Simulation summary

| formula | symmetry | case | method | remark | result |
|---|---|---|---|---|---|
| amorphous InGaO_x (In/Ga = 1/1) | - | O atom (bonded to 2 In and 2 Ga at 1.89 to 2.30 Å), defect-free, quenched sample 6 | LAK on r2SCAN geometries | such values missed their lab check; a learned potential made the glass | C_Q(¹⁷O) -3.20 MHz |
| alpha-quartz SiO2 | P3221 | B on Si's site next to Ga on Si's site, in its lowest form at each charge | DD-r2SCAN | not checked against measurements | charge-state -1 relaxation volume, Fermi level pinned to the valence band edge -2.4 Å3; defect relaxation volume in charge state -1 at E_F = E_CBM -23.0 Å3 |
| cubic Mo₃Si | No. 223 | diffusion of interstitial sodium | RPBE on r2SCAN geometries | not checked against measurements | migration barrier in all three dimensions 0.51 eV; formation energy of the highest transition state for Na migration, referenced to bulk Na 9.94 eV |
| bare tetragonal SrTiO3(001), TiO2-ended | - | ordered monolayer of the carboxylic acid C5H10O2 (R-COOH → RCOO* + H*, R = butyl, H* on a surface anion), 4.95 molecules per nm², 3 per cell | rev-vdW-DF2 | this kind of calculation missed its lab check; such changes were mostly too negative | coating-induced work function change Δφ from the vacuum level shift under flat-band conditions -0.71 eV |
| alpha-MoO₃ | - | Pᵢ defect | HSE06 | this charge state isn't settled | distance between P and its nearest neighbor O in the -3 charge state 1.55 angstrom |
| diffusion of the interstitial C along the (011) twin boundary in MnP-type NiSi | - | - | PBEsol | not checked against measurements | point-defect segregation energy from bulk NiSi (negative if exothermic) -0.65 eV |
| bare Ni(111) | - | ordered monolayer of the amine C12H27N (R-NH2 → RNH2*, R = dodecyl), 5.5 molecules per nm², 2 per cell | r2SCAN+rVV10 on rev-vdW-DF2 geometries | not checked against measurements; uncertain by about 0.2 μB | adsorption-induced change in the spin magnetic moment of the ferromagnetic slab -0.4 μB per molecule |
| rutile GeO2 | P42/mnm | Au on Ge's site, charge -1, spin 1, about D2h symmetry, nucleus: O with 2 Ge at 1.81 Å and 1 Au at 2.07 Å, 2.07 Å from the atom with the most spin, mean of 2 alike | HSE06 | - | site-projected net spin of p character (PAW sphere) 0.098 electrons |
| amorphous InZnO_x (In/Zn = 1/1) | - | In atom (bonded to 6 O at 2.11 to 2.31 Å) (the higher in coupling of 2 such), defect-free, quenched sample 5 | LAK on r2SCAN geometries | such values missed their lab check, which had only other elements; a learned potential made the glass | quadrupole coupling constant C_Q of ¹¹⁵In 199 MHz |
| NbSi2 | P6222 | C40 structure, in shear on (11-20) along [0001], other stresses relaxed | r²SCAN | - | Cauchy shear stress at 1.4% shear strain 2.04 GPa; Cauchy shear stress at 3.5% shear strain 5.07 GPa; Cauchy shear stress at 7% shear strain 10.0 GPa; Cauchy shear stress at 10.5% shear strain 14.7 GPa; Cauchy shear stress at 14% shear strain 18.8 GPa; Cauchy shear stress at 17.5% shear strain 22.1 GPa |
| 2H-Se₂W | - | Cl_{Se}–Ta_{W}, 2H polytype, at the measured lattice, charge 0, Cs symmetry | HSE06 | - | average distance between the defect Cl atom and 2 neighboring W atoms 2.455 angstrom |
| monoclinic HfO2 | P21/c | Mg on Hf's site next to interstitial Cu, charge 0, spin 1/2, about C1 symmetry, nucleus: O with 1 Cu at 1.93 Å and 3 Hf at 2.12 to 2.19 Å, 1.93 Å from the atom with the most spin | DD-PBE0 on HSE06 geometries | - | isotropic ¹⁷O hyperfine constant A_iso -29.8 MHz; uniaxial hyperfine constant b of the oxygen-17 nucleus (A∥ = a + 2b) -14.9 MHz; ¹⁷O quadrupolar coupling constant C_Q -2.71 MHz; spin density integrated over the atom's Voronoi cell 0.080 electrons |
| a single Rh adatom at an A step (with a square microfacet), with Zn in every second site of its edge, of Rh(111) | - | - | transition-state theory on RPBE with PBEsol's prefactor | the same calculation in r2SCAN+rVV10 missed its lab check on barriers; the added element's arrangement is assumed; the prefactor is assumed, and may be tenfold off; only a scale, as the barrier is under 3 kT | terrace site-to-site jump frequency per path at 400 °C 5e+11 s⁻¹ |
| bare Pt(111) | - | C atom (in C12H9Co2O6; bonded to 4 C) of reacted dicobalt hexacarbonyl tert-butylacetylene (split into C12H9Co2O6 (on Pt) and H (on Pt)), coverage 0.94 per nm² | PBEsol ΔSCF on r2SCAN+rVV10 geometries | not checked against measurements; other products may be lower | core-level C 1s binding-energy shift (relative to C bonded to 4 C in gaseous CCTBA, after adding the adsorbate-free surface's work function) -1.05 eV |
| amorphous form of Ga₂O₃ | - | Ga atom (bonded to 4 O; 3.51 Å from the defect) at an O vacancy (charge +2; the missing O was bonded to 4 Ga; nearest metals Ga at 2.0 Å, Ga at 2.1 Å, Ga at 2.5 Å, Ga at 2.7 Å and Ga at 3.1 Å) | HSE06 on r2SCAN geometries | such values missed their lab check; a learned potential made the glass | ⁷¹Ga quadrupolar coupling constant C_Q -16.3 MHz |
| CH₃ on Al-terminated D0₂₃-ZrAl₃(110) | - | - | detailed balance with unit sticking on optB88-vdW//rev-vdW-DF2 | the same calculation in rev-vdW-DF2 missed its lab check on binding energies | log10 of the desorption rate constant in s⁻¹ at 200 °C -6.7; log10 of the desorption rate constant in s⁻¹ at 300 °C -2.8; log10 of the desorption rate constant in s⁻¹ at 400 °C -0.2 |